Simulation summary

- BiAuCl6 (space group P-1): r2SCAN+rVV10 calculated density 4.86 g/cm³, energy above the lowest-energy combination of other phases -36 meV atom⁻¹, cohesive energy per atom 2.66 eV/atom
- orthorhombic CdAlSbTe (space group Pmn2_1, no. 31): rev-vdW-DF2 calculated density 5.02 g/cm³, energy above the lowest-energy combination of other phases 4 meV atom⁻¹
- monoclinic Mg17TlAl11 (space group Cm, no. 8): r2SCAN calculated density 2.61 g/cm³, energy above the lowest-energy combination of other phases 15 meV atom⁻¹, cohesive energy per atom 2.44 eV/atom, DOS at the Fermi level 0.32 per eV per atom
- Ba3B6O11F2 (space group P21): r2SCAN+rVV10 calculated density 4.36 g/cm³, energy above the lowest-energy combination of other phases -7 meV atom⁻¹, cohesive energy per atom 6.61 eV/atom
- tetragonal RuCd8In15Ge8As32 (space group I-4, no. 82): r2SCAN+rVV10 calculated density 5.62 g/cm³, energy above the lowest-energy combination of other phases 44 meV atom⁻¹, cohesive energy per atom 3.14 eV/atom, DOS at the Fermi level 0.12 per eV per atom
- ZnIn2SnP4 (space group I-42m): r2SCAN+rVV10 calculated density 4.67 g/cm³, energy above the lowest-energy combination of other phases 8 meV atom⁻¹, cohesive energy per atom 3.38 eV/atom
- Nb54C (space group P4/mmm), no spin: r2SCAN+rVV10 calculated density 8.57 g/cm³, cohesive energy per atom 6.81 eV/atom, DOS at the Fermi level 1.356 per eV per atom
- cubic Sm3Ni3Sb4 (space group I-43d, no. 220): r2SCAN calculated density 8.47 g/cm³, energy above the lowest-energy combination of other phases 35 meV atom⁻¹, DOS at the Fermi level 0.62 per eV per atom
- triclinic Y11PdF36 (space group P1, no. 1): r2SCAN calculated density 5.32 g/cm³, energy above the lowest-energy combination of other phases 69 meV atom⁻¹, cohesive energy per atom 5.86 eV/atom
- monoclinic ZnTiNb2O8 (space group C2/c, no. 15): r2SCAN calculated density 5.35 g/cm³, energy above the lowest-energy combination of other phases 5 meV atom⁻¹, cohesive energy per atom 6.27 eV/atom
- Sr3AgSn3 (space group C2/m): r2SCAN calculated density 5.44 g/cm³, energy above the lowest-energy combination of other phases 3 meV atom⁻¹, cohesive energy per atom 3.28 eV/atom, DOS at the Fermi level 0.26 per eV per atom
- tetragonal Hg2CdZnS4 (space group I-42m, no. 121): r2SCAN+rVV10 calculated density 6.19 g/cm³, energy above the lowest-energy combination of other phases 29 meV atom⁻¹, cohesive energy per atom 2.63 eV/atom
- tetragonal Ba2Mg5Pb3 (space group P-4m2, no. 115): r2SCAN calculated density 5.56 g/cm³, energy above the lowest-energy combination of other phases 29 meV atom⁻¹, cohesive energy per atom 2.53 eV/atom, DOS at the Fermi level 0.34 per eV per atom
- monoclinic AgZnGaS3 (space group Cm, no. 8): r2SCAN+rVV10 calculated density 4.56 g/cm³, energy above the lowest-energy combination of other phases 22 meV atom⁻¹, cohesive energy per atom 3.57 eV/atom
- orthorhombic Sr3Au4Ga4 (space group Immm, no. 71): r2SCAN calculated density 8.42 g/cm³, energy above the lowest-energy combination of other phases 14 meV atom⁻¹, cohesive energy per atom 3.44 eV/atom, DOS at the Fermi level 0.48 per eV per atom
- orthorhombic SrSbF5 (space group Pbcm, no. 57): r2SCAN calculated density 4.66 g/cm³, energy above the lowest-energy combination of other phases -33 meV atom⁻¹, cohesive energy per atom 4.49 eV/atom